SrSiTeO<sub>6</sub> in P312 | HSE06 hybrid DFT | computed direct gap E<sub>g</sub>^dir 5.72 eV
AlFe<sub>3</sub>Mn<sub>4</sub> in P4mm | r2SCAN meta-GGA | max. atomic moment 3.63 μB | saturation magnetization 0.00 T | absolute value of the spin polarization at E<sub>F</sub> 0.00 %
MnAc<sub>2</sub>O<sub>5</sub> in Pnma | r2SCAN+rVV10 | crystal density 9.16 g/cc | energy above the convex hull of competing phases 7 meV per atom | atomization energy per atom 6.38 eV/atom
orthorhombic MgGeN2 in Pna21, (100) surface | r2SCAN meta-GGA | ionization energy 4.97 eV
Cu<sub>16</sub>PbCa<sub>7</sub>S<sub>16</sub> in P-3m1 | r2SCANh | net spin moment 0.00 μB/atom
SnPb<sub>3</sub>Te<sub>4</sub> in P4/mmm, Zn in an interstitial position | r2SCAN+rVV10 | intercalation voltage for one added Zn atom -0.53 V | lattice volume expansion due to a single zinc interstitial 31.6 Å3 | change in total magnetization of the cell upon insertion of one Zn atom 0.00 μB
thallium(I) arsenate in P6<sub>3</sub>, (10-10) surface | r2SCAN meta-GGA | γ<sub>surf</sub> 0.15 J/m^2
Ni<sub>3</sub>Gd<sub>4</sub>C<sub>5</sub> in C2/m, (201) surface | the study of a molecule's splitting in DFT (r2SCAN, on a path from the gas that only a learned potential relaxed) (remark: on (201)) | r2SCAN activation energy for H<sub>2</sub> dissociation from the gas phase 0 eV